First-principles data

| Crystal | Functional | Cu-S distance to the leaving ligand in the reactant [Å] | Total Wiberg-Mayer bond order to the leaving ligand | Relaxed force constant of the bond that breaks [N/m] | Bader charge on the leaving ligand in the reactant [e] | Electronic dissociation energy to unrelaxed fragments [kJ/mol] |
|---|---|---|---|---|---|---|
| the gas-phase reaction CuCl(SMe2) → CuCl + Me2S | PBE0-D3(BJ) | 2.140 | 0.40 | 146 | 0.18 | 180 |